First-principles data

1. Ba₅Ga in P4/mmm, (110)-oriented surface, 11.7 Å film: r2SCAN+SOC calculated electronic band gap 0.00 eV
2. Ti₂TaIr in P4/mmm: WC calculated electronic band gap 0.00 eV
3. PtNi₂, (010) slab, about 11 Å thick, with Co for the outermost Ni: DFT-HSE06 calculated electronic band gap 0.00 eV
4. Ti₃Co₂Ga₃ in P6̄2m, (101̄0)-oriented surface, 5.7 Å film: DFT-HSE06 calculated electronic band gap 0.00 eV